amorphous phase of In-Ga-Zn-O with 1:3:2 cation stoichiometry, Ga atom (with a share of the trapped electrons; neighbours O at 1.88, 1.90 and 2.03 Å; nearest metal Zn at 2.47 Å; 1.57 Å from the defect) at an O vacancy with one H 3.9 Å away (charge -1; as H on metal; the missing O was bonded to 1 Ga and 3 Zn; the metals nearest to the vacant site are Ga at 1.6 Å, Zn at 1.6 Å, Ga at 2.0 Å, Ga at 3.2 Å and Ga at 3.3 Å) by r2SCAN ΔSCF (remark: not checked against measurements; a learned potential made the glass; it may ionize in a larger cell; metals trap two of the electrons, and in HSE06 such forms are almost never as stable as charge +1; without the cell's charged background, about 0.2 eV higher per unit of positive charge) → core-level Ga 2p binding-energy shift (relative to its element's mean in the defect-free film) -0.81 eV
the reaction Ru(acac)3(g) + 5 O3(g) → Ru(s) + 6 CO2(g) + 9 CO(g) + 21/2 H2(g), acac: acetylacetonate by r2SCAN+rVV10//rev-vdW-DF2 (remark: this method missed its lab check, putting depositions too far uphill) → electronic reaction energy -23.62 eV, reaction free energy with each gas at 1 bar (200 °C) -38.92 eV, reaction free energy with each gas at 1 bar (300 °C) -41.61 eV, reaction free energy with each gas at 1 bar (400 °C) -44.30 eV
atom of nickel replacing scandium at the coincidence interface joining the (111) face of Al₃Sc to the (0001) face of titanium, solute replaces Sc, solute–interface distance 1.3 Å, concentration 1 atom per 0.87 nm², surface meshes matched 1:4, azimuthal rotation 0°, epitaxial strains in Ti of -1.6% and -1.6% by DFT (r2SCAN) (remark: not checked against measurements; an idealized interface, with no sites tried inside the Ti) → segregation energy from a substitutional site in bulk Al3Sc (negative if bound) -1.07 eV
SiH₃N(CH₃)₂* → N(CH₃)₂* + SiH₃* on Si-terminated NbSi₂(10-12) with 7.8 CH₃ nm⁻² preadsorbed, periodic surface cell of 1.53 square nanometres by rev-vdW-DF2 (remark: this method missed its lab check on clean surfaces' barriers; the surface itself rearranges; the saddle has no imaginary mode on a rigid slab; the layer rearranges into a higher form than its reference, and a lower one may exist; may include a further rebuilding of the surface) → activation barrier from the adsorbed reactant 1.43 eV
amorphous ZrO₂ sandwiched between TiN(001) electrodes with 5.2 additional O atoms/nm², Zr atom (bonded to 5 O at 2.08 to 2.18 Å, 1 F at 2.24 Å and 1 N at 2.73 Å; bonded to the added F; 2.7 Å into the amorphous ZrO2 from the electrode's outer plane) at F on O's site (1.9 Å into the amorphous ZrO2 from the electrode's outer plane) in a stack by r2SCAN ΔSCF (remark: atoms' shifts narrowly missed their lab check; one small model of the interface; a final state screened by an electron from the metal, up to 1 eV under the poorly screened one; the shift's zero is unsure by a few tenths of an eV) → core-level Zr 3d binding-energy shift (relative to the mean line 3 to 5.5 Å from the metal in the amorphous ZrO2 without the defect) 0.32 eV
monoclinic HfO2 (P21/c), W on Hf's site next to interstitial H, charge -1, spin 1, about C1 symmetry, nucleus: W with 1 H at 1.64 Å and 7 O at 2.01 to 2.67 Å, part of the defect and with the most spin by hybrid DFT (HSE06) → net spin on the atom (in its Voronoi cell) 1.473 electrons, net s spin on the atom (in its PAW sphere) 0.086 electrons, net p spin on the atom (in its PAW sphere) 0.003 electrons, net d spin on the atom (in its PAW sphere) 1.453 electrons, net f spin on the atom (in its PAW sphere) 0.001 electrons
the aqueous cleavage of the B-O bond of B(OH)2-OSi(OH)3 (a cluster model of borosilicate glass) by F⁻, 2 further explicit waters, etchant at 1 mol/L, associative path by ωB97M-V/SMD//B3LYP-D4 (remark: this method missed its lab check) → electronic energy of the reactant complex relative to the separated reactants -74.3 kJ/mol, electronic energy of the first transition state relative to the separated reactants (B-F forms) -51.6 kJ/mol, electronic energy of the intermediate relative to the separated reactants (adduct) -83.5 kJ/mol, electronic energy of the second transition state relative to the separated reactants (B-O breaks) -8.3 kJ/mol, electronic energy of the product complex relative to the separated reactants -79.8 kJ/mol
Ge-doped Ir Σ5 (310)[001] symmetric tilt grain boundary (fcc), solute concentration at the boundary of 1 atom/0.94 nm² by DFT (PBEsol) (remark: the same calculation in r2SCAN missed its lab check) → segregation energy from a substitutional site in bulk Ir (negative if bound) (most stable site) -0.87 eV
HfF₄ surface with (-111) orientation, reaction Hf* + 4 F* + 4 Zn(C2H5)2(g) → Hf vacancy + Hf(C2H5)4(g) + 4 ZnF(C2H5)(g) at a top Hf atom (originally bonded to 6 F), in-plane supercell area: 1.78 nm2 by HSE06-D3(BJ)//r2SCAN+rVV10 (remark: r2SCAN+rVV10 missed its lab check on which materials etch) → overall reaction energy per atom removed 7.61 eV
CH₃C(CH₂)CH₂* → CH₃C(CH)CH₂* + H*, Al/Cu-terminated η2-CuAl(001), axes b < c < a by harmonic transition-state theory on optB88-vdW//rev-vdW-DF2 (remark: the same calculation in rev-vdW-DF2 missed its lab check on barriers) → log10 of the forward rate constant in s⁻¹ (200 °C) 1.4, log10 of the forward rate constant in s⁻¹ (300 °C) 3.5, log10 of the forward rate constant in s⁻¹ (400 °C) 4.9, log10 of the backward rate constant in s⁻¹ (300 °C, per site at unit coverages) 5.1
amorphous Si₃N₄ with NH₂ and NH surface densities of 4.3 and 4.3 nm⁻², etch step (*N)2(*NH)SiF + HF(g) + H2O(g) → (*N)(*NH)SiF2 + *NH + H2O(g) (HF breaking the Si-N back bond (to *N), with H2O as the proton's relay), Si site with initial bond lengths Si-F 1.61 Å and Si-N 1.70, 1.78, 1.82 Å, breaking the 1.78 Å bond, 1.16 nm² cell by transition-state theory on rev-vdW-DF2//r2SCAN+rVV10 (remark: r2SCAN+rVV10 missed its lab check on barriers; a lower path may exist; its edge-sharing tetrahedra may be unusually reactive; one patch of a glass that a learned potential made; one site of one small amorphous model; the surface is metastable, as it has a lower form) → log10 of the rate constant of crossing the barrier in s⁻¹ (from the adsorbed state, 25 °C) -16.7, log10 of the rate constant of crossing the barrier in s⁻¹ (from the adsorbed state, 250 °C) -4.2, log10 of the rate constant of crossing the barrier in s⁻¹ (from the adsorbed state, 600 °C) 2.4
amorphous In-Ga-Zn oxide (In:Ga:Zn = 2:1:1), H atom (neighbours Ga at 1.57 Å (which has 3 O), Ga at 1.99 Å (4 O); nearest O at 2.46 and 2.49 Å) at an O vacancy with one H 2.4 Å away (charge 0; as H on metal; the missing O was bonded to 1 In and 2 Ga; the metals nearest to the vacant site are In at 1.8 Å, In at 2.4 Å, Ga at 2.6 Å, Zn at 3.0 Å and Ga at 3.5 Å) by DFT (r2SCAN) (remark: not checked against measurements; a learned potential made the glass; this form is never the stable one in HSE06) → isotropic ¹H hyperfine coupling 44.5 MHz, principal ¹H hyperfine value (smallest in size) 40.7 MHz, principal ¹H hyperfine value (middle in size) 42.1 MHz, principal ¹H hyperfine value (largest in size) 50.5 MHz
Ta₂N (P-31m), B interstitial migration, at the highest saddle for diffusion within (001) from the kick-out minimum (B in the N site), B 6-fold coordinated by Ta by DFT (r2SCAN) → vibrational energy ħω of B in the fixed host (lower of two modes across the path) 64 meV, vibrational energy ħω of B in the fixed host (higher of two modes across the path) 128 meV
bixbyite In₂O₃ (Ia-3), Ga–F complex (Ga_In–Fᵢ), S = 1/2 center of charge 0 and roughly C1 symmetry, on the In site coordinated by 6 O at 2.18 Å on average by PBEsol on HSE06 geometries → net spin on all the F atoms 0.07 electrons, net spin on all the Ga atoms -0.01 electrons, net spin on all the In atoms -0.01 electrons, net spin on all the O atoms 0.94 electrons
ZrSi₂ (Cmcm), Cl interstitial migration, stable configuration: substitutional Cl plus the Si it ejects, evaluated at the highest-energy saddle for three-dimensional diffusion, 2 Si and 3 Zr around Cl, host Si shifted out of lattice positions by DFT (r2SCAN) → vibrational energy ħω of Cl in the fixed host (lowest of three modes) 35 meV, vibrational energy ħω of Cl in the fixed host (middle of three modes) 45 meV, vibrational energy ħω of Cl in the fixed host (highest of three modes) 47 meV
single In adatom on the Au(100) surface by transition-state theory on RPBE with r2SCAN+rVV10's prefactor (remark: the same calculation in r2SCAN+rVV10 missed its lab check on barriers; the prefactor is assumed, and may be tenfold off) → rate per path of exchange with a surface atom (25 °C) 1.1e+09 s⁻¹, rate per path of exchange with a surface atom (100 °C) 5.4e+09 s⁻¹, rate per path of exchange with a surface atom (250 °C) 3.2e+10 s⁻¹, rate per path of exchange with a surface atom (400 °C) 8.5e+10 s⁻¹
amorphous phase of In-Ga-Zn-O with 3:2:1 cation stoichiometry, O atom (neighbours Ga at 1.84 Å (which has 4 O), Ga at 2.08 Å (6 O), In at 2.13 Å (4 O), In at 2.39 Å (6 O)), pristine, quenched model 5, 1 eV broadening, energies calibrated against the measured ZnO peak by r2SCAN with a full core hole (remark: not checked against measurements; a learned potential made the glass) → peak cross-section of the O K-edge absorption (1st of 3 peaks) 0.87 Mb, peak cross-section of the O K-edge absorption (2nd of 3 peaks) 1.13 Mb, peak cross-section of the O K-edge absorption (3rd of 3 peaks) 0.96 Mb
zinc blende ZnS, substitutional Ir on the Zn site by r2SCAN with HSE06 band edges → highest stable charge 2 e
clean MgO(100) surface, reaction MgCl2(N2H4)2* + 2 H* (on O) → Mg vacancy holding 2 H + MgCl2(N2H4)2(g) at a top Mg atom (originally bonded to 5 O), in-plane supercell area: 1.41 nm2 by r2SCAN+rVV10 (remark: not checked against measurements; a state may be metastable) → desorption energy of the etch product 3.03 eV
As dangling-bond defect (Ga2In back-bonded) in the near-interface region of the Al₂O₃/In₀.₅Ga₀.₅As(110) stack, 1.1 Å into the In0.5Ga0.5As from interface 2, the lower (110) face of In0.5Ga0.5As against Al2O3, total charge -1, reaction: As-H + H in a bond of the channel → bare As + H2 by hybrid DFT (HSE06) (remark: one path at one site in one model; the bonds that change differ from those named; the reactants have a lower arrangement; not checked against measurements) → forward barrier 0.54 eV
wurtzite ZnO doped with 8.33% Ca on the cation sites, (0001) film under -1% biaxial strain, one quasirandom Zn₄₄Ca₄O₄₈ supercell, lowest of the unconstrained polarization-reversal paths found, 48 f.u. reversed by DFT (LDA) (remark: not checked against measurements) → switching barrier 61.8 meV per formula unit
amorphous InGaO_x (In/Ga = 1/1), O atom (bonded to 3 In and 1 Ga at 1.88 to 2.36 Å) (the lower in coupling of 2 such), defect-free, melt-quenched sample 7 by LAK on r2SCAN geometries (remark: such values missed their lab check; a learned potential made the glass) → quadrupole coupling C_Q of ¹⁷O -2.21 MHz
perovskite-type SrTiO₃ in which lead replaces 1 of the strontium atoms in 8 formula units, no external stress by HSE06 on r2SCAN+rVV10 geometries (remark: not checked against measurements) → energy relative to 0.875 perovskite SrTiO3 + 0.125 perovskite PbTiO3 17.8 meV per formula unit
amorphous phase of In-Ga-Zn-O with 1:4:1 cation stoichiometry, O atom (bonded to 3 Ga; 2.29 Å from the defect) at an O vacancy (charge 0; the missing O was bonded to 1 In and 3 Ga; nearest metals Ga at 1.5 Å, Ga at 2.0 Å, Ga at 2.4 Å, In at 2.5 Å and Ga at 3.2 Å) by LAK on r2SCAN geometries (remark: such values missed their lab check; a learned potential made the glass) → quadrupole coupling C_Q of ¹⁷O 4.13 MHz
detachment of CH₂CCH₂ from surface-bound Pt(CH₂CCH₂), with both CH₂CCH₂ and Pt staying adsorbed, on Pt(111) by harmonic transition-state theory on RPBE//rev-vdW-DF2 (remark: the saddle has no imaginary mode on a rigid slab) → log10 of the forward rate constant in s⁻¹ (200 °C) 4.4, log10 of the forward rate constant in s⁻¹ (300 °C) 5.9, log10 of the forward rate constant in s⁻¹ (400 °C) 6.9, log10 of the backward rate constant in s⁻¹ (300 °C, per site at unit coverages) 9.2
single GaSe-type AlSe layer on a single HfSe₂ layer in antiparallel orientation and AbC BaaB registry, stacking sequence read from the bottom up, capital letters denote anions, lattice-matched by strain by r2SCAN+rVV10 (remark: not checked against measurements) → calculated band gap 0.91 eV
zircon (ZrSiO₄), Y–Y complex (Y_Zr–Y_Zr), charge -1, spin 1/2, about Cs symmetry, nucleus: Y with 8 O at 2.17 to 2.39 Å, part of the defect, 2.34 Å from the atom with the most spin by r2SCAN on HSE06 geometries (remark: the isotropic part lacks core polarization) → isotropic ⁸⁹Y hyperfine coupling a 3.53 MHz, axial ⁸⁹Y hyperfine coupling b (A∥ = a + 2b) 0.12 MHz
alpha-quartz SiO₂, Sn–Zr complex (Sn_Si–Zr_Si), charge +1, spin 1/2, about C1 symmetry, nucleus: Si with 4 O at 1.59 to 1.63 Å, 3.71 Å from the atom with the most spin by DD-PBE0 on HSE06 geometries → net spin on the atom (in its Voronoi cell) 0.000 electrons
monoclinic Ga₂O₃, Mg–N complex (Mg_Ga–N_O), charge +3, spin 1/2, on the O site with 3 Ga at a mean 1.91 Å and the Ga site with 6 O at a mean 2.00 Å, about C1 symmetry, nucleus: Ga with 3 O at 1.78 to 1.81 Å and 1 N at 2.17 Å, 2.17 Å from the atom with the most spin by PBEsol on HSE06 geometries → quadrupole coupling eQVzz/h of ⁶⁹Ga 67.3 MHz, net spin on the atom (in its Voronoi cell) 0.004 electrons
bare Cu(111), band of the Mo-O stretch of O bonded to Mo (one mode per cell) at the reacting site after the step MoO2Cl2 → MoOCl2* + O*, 0.9 nm² cell by DFT (PBEsol) (remark: the product may have lower forms) → mean length of the stretching bonds 1.663 Å
gas-phase oxidative addition Ru(Me-amd)2(CO) + N2H4 → Ru(Me-amd)2(NH2)2(CO), Me-amd: N,N'-dimethylacetamidinate by ωB97M-V//ωB97X-D3(BJ) (remark: this method missed its lab check on transition metals' reaction enthalpies; a species has a lower, rearranged form) → reaction enthalpy at 298 K 2.7 kJ/mol, Gibbs energy of reaction at 100 °C and 1 bar 77.6 kJ/mol, Gibbs energy of reaction at 200 °C and 1 bar 95.4 kJ/mol, Gibbs energy of reaction at 300 °C and 1 bar 112.4 kJ/mol, Gibbs energy of reaction at 400 °C and 1 bar 128.8 kJ/mol
FE Hf₀.₅Zr₀.₅O₂(111) (Pca2_1) between (111)-oriented platinum plates with no voltage across them, 6 cation planes thick, ordered alloy, fcc Pt strained to fit the film, abrupt single-domain model, polarization counted from cubic fluorite, with Si in place of all the outermost cations at its top interface, at the bottom electrode by PBEsol with a finer k-mesh on r2SCAN+rVV10 geometries (remark: the same calculation in r2SCAN+rVV10 missed its lab check; an electrode reconstructed; rough, as the potential in the film isn't linear; includes any change in the interface's bonding) → change in the electron barrier on polarization switching (pointing away from the electrode minus toward it) -0.21 eV